Within r2SCAN+rVV10, RbCdPuTe3 (Cmcm) is found to have an electron DOS mass m_de of 4.7 m₀, a conduction-band effective DOS at 300 K of 2.6e+20 per cm³, an energy of the next same-spin conduction band above the lowest conduction band of 0.01 eV, an energy separation to the opposite-spin conduction band minimum of 1.20 eV, an effective hole mass of 0.62 m₀ and a m*_DOS,h of 0.42 m₀.
Within r2SCAN+U+rVV10, trigonal Br₆InRbV (P-31c) is found to have an electron DOS mass m_de of 0.93 m₀, a conduction-band effective DOS at 300 K of 2.3e+19 per cm³, an energy of the next same-spin conduction band above the lowest conduction band of 0.05 eV, an effective hole mass of 18 m₀, a m*_DOS,h of 14 m₀ and a hole effective density of states (Nv) at 300 K of 1.3e+21 per cm³.
orthorhombic Se₂SrTe (Cmc2₁) was studied in r2SCAN+rVV10, where its electron DOS mass m_de equals 0.98 m₀, its conduction-band effective DOS at 300 K equals 2.4e+19 per cm³, its spacing of the two lowest CBs equals 0.56 eV, its effective hole mass equals 1.0 m₀, its m*_DOS,h equals 1.6 m₀ and its hole effective density of states (Nv) at 300 K equals 5e+19 per cm³.
Within r2SCAN+rVV10, monoclinic C₁₇H₁₇N₃Zn (C2/c) is found to have an electron DOS mass m_de of 7.3 m₀, a conduction-band effective DOS at 300 K of 5e+20 per cm³, a spacing of the two lowest CBs of 0.01 eV, a m*_DOS,h of 18 m₀, a hole effective density of states (Nv) at 300 K of 2e+21 per cm³ and a valence-band separation E_v1 − E_v2 of 0.00 eV.
Within r2SCAN, tetragonal Cu₂GeS₄Sr (I-42m) is found to have an electron DOS mass m_de of 0.51 m₀, a conduction-band effective DOS at 300 K of 9.2e+18 per cm³, a spacing of the two lowest CBs of 1.61 eV, an effective hole mass of 0.89 m₀, a m*_DOS,h of 1.0 m₀ and a hole effective density of states (Nv) at 300 K of 2.6e+19 per cm³.
rhombohedral B₁₂H₁₂IK₃ (R-3m) was studied in r2SCAN, where its electron DOS mass m_de equals 0.44 m₀, its conduction-band effective DOS at 300 K equals 7.2e+18 per cm³, its spacing of the two lowest CBs equals 0.68 eV, its effective hole mass equals 2.8 m₀, its m*_DOS,h equals 9.1 m₀ and its hole effective density of states (Nv) at 300 K equals 6.9e+20 per cm³.
Within r2SCAN, cubic MgSe₄Zn₃ (P-43m) is found to have an electron DOS mass m_de of 0.15 m₀, a conduction-band effective DOS at 300 K of 1.5e+18 per cm³, a spacing of the two lowest CBs of 1.26 eV, an effective hole mass of 0.80 m₀, a m*_DOS,h of 2.4 m₀ and a hole effective density of states (Nv) at 300 K of 9.3e+19 per cm³.
Within r2SCAN, monoclinic CrS₆Sc₂Tl₃ (C2/m) is found to have an electron DOS mass m_de of 4.4 m₀, a conduction-band effective DOS at 300 K of 2.3e+20 per cm³, an energy of the next same-spin conduction band above the lowest conduction band of 0.03 eV, an effective hole mass of 0.40 m₀, a m*_DOS,h of 0.53 m₀ and a hole effective density of states (Nv) at 300 K of 9.8e+18 per cm³.
Within r2SCAN, rhombohedral Ag₃S₈SnY₃ (R-3m) is found to have an electron DOS mass m_de of 0.58 m₀, a conduction-band effective DOS at 300 K of 1.1e+19 per cm³, a spacing of the two lowest CBs of 1.79 eV, an effective hole mass of 0.66 m₀, a m*_DOS,h of 1.9 m₀ and a hole effective density of states (Nv) at 300 K of 6.7e+19 per cm³.
Within r2SCAN+rVV10, orthorhombic Er₂PoS₂ (Immm) is found to have an electron DOS mass m_de of 1.2 m₀, a conduction-band effective DOS at 300 K of 3.3e+19 per cm³, a spacing of the two lowest CBs of 0.44 eV, an effective hole mass of 0.35 m₀, a m*_DOS,h of 0.56 m₀ and a hole effective density of states (Nv) at 300 K of 1.1e+19 per cm³.
hexagonal BiCs₄K₂P (P-6m2) was studied in r2SCAN+rVV10, where its electron DOS mass m_de equals 0.19 m₀, its conduction-band effective DOS at 300 K equals 2e+18 per cm³, its spacing of the two lowest CBs equals 1.55 eV, its effective hole mass equals 2.3 m₀, its m*_DOS,h equals 4.7 m₀ and its hole effective density of states (Nv) at 300 K equals 2.5e+20 per cm³.
Within r2SCAN+rVV10, monoclinic rubidium hexachloroantimonate(V) (C2/c) is found to have an electron DOS mass m_de of 2.2 m₀, a conduction-band effective DOS at 300 K of 8.2e+19 per cm³, a spacing of the two lowest CBs of 0.04 eV, an effective hole mass of 6.7 m₀, a m*_DOS,h of 9.6 m₀ and a hole effective density of states (Nv) at 300 K of 7.5e+20 per cm³.
monoclinic MnZrF₆·5H₂O (C2) was studied in r2SCAN+U+rVV10, where its electron DOS mass m_de equals 15 m₀, its conduction-band effective DOS at 300 K equals 1.5e+21 per cm³, its energy of the next same-spin conduction band above the lowest conduction band equals 0.11 eV, its m*_DOS,h equals 26 m₀, its hole effective density of states (Nv) at 300 K equals 3.3e+21 per cm³ and its splitting between the top valence band and the next same-spin band equals 0.12 eV.
rhombohedral AgRb₃Se₂ (R-3c) was studied in r2SCAN+rVV10, where its electron DOS mass m_de equals 0.39 m₀, its conduction-band effective DOS at 300 K equals 6e+18 per cm³, its spacing of the two lowest CBs equals 1.22 eV, its effective hole mass equals 16 m₀, its m*_DOS,h equals 19 m₀ and its hole effective density of states (Nv) at 300 K equals 2.1e+21 per cm³.
triclinic C₈H₈BrNO₄S (P-1) was studied in r2SCAN+rVV10, where its electron DOS mass m_de equals 4.8 m₀, its conduction-band effective DOS at 300 K equals 2.6e+20 per cm³, its spacing of the two lowest CBs equals 0.02 eV, its effective hole mass equals 8.2 m₀, its m*_DOS,h equals 10 m₀ and its hole effective density of states (Nv) at 300 K equals 8.4e+20 per cm³.
monoclinic InO₃Rb₃ (C2/m) was studied in r2SCAN, where its electron DOS mass m_de equals 0.42 m₀, its conduction-band effective DOS at 300 K equals 6.8e+18 per cm³, its spacing of the two lowest CBs equals 2.48 eV, its effective hole mass equals 19 m₀, its m*_DOS,h equals 15 m₀ and its hole effective density of states (Nv) at 300 K equals 1.4e+21 per cm³.
Within r2SCAN+U, monoclinic Cl₄CrLi₂ (C2/c) is found to have an electron DOS mass m_de of 4.2 m₀, a conduction-band effective DOS at 300 K of 2.2e+20 per cm³, an energy of the next same-spin conduction band above the lowest conduction band of 2.05 eV, an effective hole mass of 8.1 m₀, a m*_DOS,h of 7.4 m₀ and a hole effective density of states (Nv) at 300 K of 5.1e+20 per cm³.
Within r2SCAN+rVV10, rhombohedral H₆K₂O₆Ti (R-3) is found to have an electron DOS mass m_de of 41 m₀, a conduction-band effective DOS at 300 K of 6.5e+21 per cm³, a spacing of the two lowest CBs of 0.29 eV, an effective hole mass of 6.2 m₀, a m*_DOS,h of 5.7 m₀ and a hole effective density of states (Nv) at 300 K of 3.4e+20 per cm³.
Within r2SCAN, triclinic HO₅PPd (P-1) is found to have an electron DOS mass m_de of 2.9 m₀, a conduction-band effective DOS at 300 K of 1.2e+20 per cm³, a spacing of the two lowest CBs of 0.20 eV, an effective hole mass of 2.8 m₀, a m*_DOS,h of 3.5 m₀ and a hole effective density of states (Nv) at 300 K of 1.7e+20 per cm³.
Within r2SCAN, trigonal zinc(II) sulfide (P3m1) is found to have an electron DOS mass m_de of 0.20 m₀, a conduction-band effective DOS at 300 K of 2.3e+18 per cm³, a spacing of the two lowest CBs of 0.04 eV, an effective hole mass of 1.4 m₀, a m*_DOS,h of 1.8 m₀ and a hole effective density of states (Nv) at 300 K of 6e+19 per cm³. Experiment gives ZnS (phase not stated) a hole mass of 0.58 m_e (300 K, zincblende and wurtzite not distinguished).
tetragonal CsO₄OsTl (I-4) was studied in r2SCAN+rVV10, where its electron DOS mass m_de equals 4.7 m₀, its conduction-band effective DOS at 300 K equals 2.5e+20 per cm³, its spacing of the two lowest CBs equals 0.44 eV, its effective hole mass equals 26 m₀, its m*_DOS,h equals 18 m₀ and its hole effective density of states (Nv) at 300 K equals 2e+21 per cm³.
monoclinic Al₁₆B₆O₃₇Si₂ (C2/m) was studied in r2SCAN, where its electron DOS mass m_de equals 0.56 m₀, its conduction-band effective DOS at 300 K equals 1e+19 per cm³, its spacing of the two lowest CBs equals 0.63 eV, its effective hole mass equals 12 m₀, its m*_DOS,h equals 8.7 m₀ and its hole effective density of states (Nv) at 300 K equals 6.4e+20 per cm³.
Within r2SCAN+U, trigonal Al₂La₃MoO₉ (P-3m1) is found to have an electron DOS mass m_de of 0.93 m₀, a conduction-band effective DOS at 300 K of 2.3e+19 per cm³, an energy of the next same-spin conduction band above the lowest conduction band of 0.00 eV, an effective hole mass of 3.7 m₀, a m*_DOS,h of 8.1 m₀ and a hole effective density of states (Nv) at 300 K of 5.7e+20 per cm³.
hexagonal Ba₄C₃Cs₃F₅O₉ (P6₃mc) was studied in r2SCAN, where its electron DOS mass m_de equals 1.6 m₀, its conduction-band effective DOS at 300 K equals 4.9e+19 per cm³, its spacing of the two lowest CBs equals 0.11 eV, its m*_DOS,h equals 29 m₀, its hole effective density of states (Nv) at 300 K equals 4e+21 per cm³ and its valence-band separation E_v1 − E_v2 equals 0.00 eV.
tetragonal MnTe₂Zn (P-4m2) was studied in r2SCAN+rVV10, where its electron DOS mass m_de equals 0.67 m₀, its conduction-band effective DOS at 300 K equals 1.4e+19 per cm³, its energy of the next same-spin conduction band above the lowest conduction band equals 0.39 eV, its effective hole mass equals 1.2 m₀, its m*_DOS,h equals 2.7 m₀ and its hole effective density of states (Nv) at 300 K equals 1.1e+20 per cm³.
Within r2SCAN+rVV10, rhombohedral Cl₆MgSrTl₂ (R-3) is found to have an electron DOS mass m_de of 1.4 m₀, a conduction-band effective DOS at 300 K of 4e+19 per cm³, a spacing of the two lowest CBs of 0.19 eV, an effective hole mass of 2.9 m₀, a m*_DOS,h of 5.9 m₀ and a hole effective density of states (Nv) at 300 K of 3.6e+20 per cm³.
Within r2SCAN, triclinic AlAs₂KO₇ (P-1) is found to have an electron DOS mass m_de of 0.51 m₀, a conduction-band effective DOS at 300 K of 9.1e+18 per cm³, a spacing of the two lowest CBs of 1.47 eV, an effective hole mass of 5.9 m₀, a m*_DOS,h of 6.9 m₀ and a hole effective density of states (Nv) at 300 K of 4.5e+20 per cm³.
Within r2SCAN, triclinic K₃O₃Rh (P-1) is found to have an electron DOS mass m_de of 5.3 m₀, a conduction-band effective DOS at 300 K of 3e+20 per cm³, a spacing of the two lowest CBs of 0.15 eV, a m*_DOS,h of 24 m₀, a hole effective density of states (Nv) at 300 K of 3e+21 per cm³ and a valence-band separation E_v1 − E_v2 of 0.01 eV.
monoclinic AsCeMnO₅ (C2/c) was studied in r2SCAN+U, where its electron DOS mass m_de equals 0.35 m₀, its conduction-band effective DOS at 300 K equals 5.2e+18 per cm³, its energy of the next same-spin conduction band above the lowest conduction band equals 1.67 eV, its energy separation to the opposite-spin conduction band minimum equals 0.31 eV, its m*_DOS,h equals 21 m₀ and its hole effective density of states (Nv) at 300 K equals 2.4e+21 per cm³.
Within r2SCAN, orthorhombic potassium zirconate (Pnma) is found to have an electron DOS mass m_de of 0.54 m₀, a conduction-band effective DOS at 300 K of 1e+19 per cm³, a spacing of the two lowest CBs of 0.34 eV, an effective hole mass of 2.9 m₀, a m*_DOS,h of 4.8 m₀ and a hole effective density of states (Nv) at 300 K of 2.7e+20 per cm³.
Within r2SCAN, RaCa2Y6O12 (P-6) is found to have an electron DOS mass m_de of 0.96 m₀, a conduction-band effective DOS at 300 K of 2.4e+19 per cm³, a spacing of the two lowest CBs of 0.95 eV, an effective hole mass of 6.4 m₀, a m*_DOS,h of 10 m₀ and a hole effective density of states (Nv) at 300 K of 8e+20 per cm³.
cubic cesium hexachloroprotactinate(IV) (Fm-3m) was studied in r2SCAN+rVV10, where its electron DOS mass m_de equals 8.7 m₀, its conduction-band effective DOS at 300 K equals 6.4e+20 per cm³, its energy of the next same-spin conduction band above the lowest conduction band equals 0.00 eV, its energy separation to the opposite-spin conduction band minimum equals 0.41 eV, its m*_DOS,h equals 24 m₀ and its hole effective density of states (Nv) at 300 K equals 3e+21 per cm³.